DFT results

crystal & space group & system & functional & Bader charge on Sr for defect charge state q = -1 [e] \\
\hline
YAG (YAG) & Ia$\bar{3}$d & Sr$_\text{Y}$ & r2SCAN & 1.58 \\